DFT results

We ran r²SCAN+rVV10 on orthorhombic BaAu2SnSe4 [I222] and found that its rms vibrational amplitude of barium along a single axis at T = 0 K is 0.048 Å, its rms vibrational amplitude of gold along a single axis at T = 0 K is 0.042 Å, its rms vibrational amplitude of tin along a single axis at T = 0 K is 0.041 Å and its rms vibrational amplitude of selenium along a single axis at T = 0 K is 0.047 Å.
When monoclinic Pr3AsS5Cl2 [Cc] is calculated with r2SCAN, the rms vibrational amplitude of praseodymium along a single axis at T = 0 K is 0.037 Å, the rms vibrational amplitude of arsenic along a single axis at T = 0 K is 0.043 Å, the rms vibrational amplitude of sulfur along a single axis at T = 0 K is 0.052 Å and the rms vibrational amplitude of chlorine along a single axis at T = 0 K is 0.063 Å.
When orthorhombic Ba2InAlSe5 [Cmc2_1] is calculated with r²SCAN+rVV10, the rms vibrational amplitude of barium along a single axis at T = 0 K is 0.041 Å, the rms vibrational amplitude of indium along a single axis at T = 0 K is 0.044 Å, the rms vibrational amplitude of aluminum along a single axis at T = 0 K is 0.054 Å and the rms vibrational amplitude of selenium along a single axis at T = 0 K is 0.046 Å.
When monoclinic Sr3La(CN2)2F5 [Cm] is calculated with r2SCAN, the rms vibrational amplitude of strontium along a single axis at T = 0 K is 0.041 Å, the rms vibrational amplitude of lanthanum along a single axis at T = 0 K is 0.033 Å, the rms vibrational amplitude of carbon along a single axis at T = 0 K is 0.060 Å, the rms vibrational amplitude of nitrogen along a single axis at T = 0 K is 0.071 Å and the rms vibrational amplitude of fluorine along a single axis at T = 0 K is 0.062 Å.
When orthorhombic Cu2HgSnSe2S2 [Fmm2] is calculated with r2SCAN, the rms vibrational amplitude of copper along a single axis at T = 0 K is 0.055 Å, the rms vibrational amplitude of mercury along a single axis at T = 0 K is 0.045 Å, the rms vibrational amplitude of tin along a single axis at T = 0 K is 0.039 Å, the rms vibrational amplitude of selenium along a single axis at T = 0 K is 0.044 Å and the rms vibrational amplitude of sulfur along a single axis at T = 0 K is 0.052 Å.
When MgHgSe2 [Pmn21] is calculated with r²SCAN+rVV10, the rms vibrational amplitude of magnesium along a single axis at T = 0 K is 0.062 Å, the rms vibrational amplitude of mercury along a single axis at T = 0 K is 0.049 Å and the rms vibrational amplitude of selenium along a single axis at T = 0 K is 0.047 Å.
We ran r2SCAN on GePN3 [P21] and found that its rms vibrational amplitude of germanium along a single axis at T = 0 K is 0.033 Å, its rms vibrational amplitude of phosphorus along a single axis at T = 0 K is 0.037 Å and its rms vibrational amplitude of nitrogen along a single axis at T = 0 K is 0.052 Å.
We ran r²SCAN+rVV10 on rhombohedral CdGaSbS [R3m] and found that its rms vibrational amplitude of cadmium along a single axis at T = 0 K is 0.046 Å, its rms vibrational amplitude of gallium along a single axis at T = 0 K is 0.045 Å, its rms vibrational amplitude of antimony along a single axis at T = 0 K is 0.040 Å and its rms vibrational amplitude of sulfur along a single axis at T = 0 K is 0.053 Å.
We ran r²SCAN+rVV10 on monoclinic Ag2HgSnTe3S [Cm] and found that its rms vibrational amplitude of silver along a single axis at T = 0 K is 0.057 Å, its rms vibrational amplitude of mercury along a single axis at T = 0 K is 0.049 Å, its rms vibrational amplitude of tin along a single axis at T = 0 K is 0.042 Å, its rms vibrational amplitude of tellurium along a single axis at T = 0 K is 0.044 Å and its rms vibrational amplitude of sulfur along a single axis at T = 0 K is 0.056 Å.
We ran r2SCAN on monoclinic BaAu2(SO4)4 [C2/m] and found that its rms vibrational amplitude of barium along a single axis at T = 0 K is 0.040 Å, its rms vibrational amplitude of gold along a single axis at T = 0 K is 0.035 Å, its rms vibrational amplitude of sulfur along a single axis at T = 0 K is 0.047 Å and its rms vibrational amplitude of oxygen along a single axis at T = 0 K is 0.066 Å.
We ran r2SCAN on rhombohedral Rb2TiTeO6 [R3] and found that its rms vibrational amplitude of rubidium along a single axis at T = 0 K is 0.048 Å, its rms vibrational amplitude of titanium along a single axis at T = 0 K is 0.041 Å, its rms vibrational amplitude of tellurium along a single axis at T = 0 K is 0.031 Å and its rms vibrational amplitude of oxygen along a single axis at T = 0 K is 0.058 Å.
When Ag2B2SeS3 [C2] is calculated with r2SCAN, the rms vibrational amplitude of silver along a single axis at T = 0 K is 0.051 Å, the rms vibrational amplitude of boron along a single axis at T = 0 K is 0.060 Å, the rms vibrational amplitude of selenium along a single axis at T = 0 K is 0.042 Å and the rms vibrational amplitude of sulfur along a single axis at T = 0 K is 0.048 Å.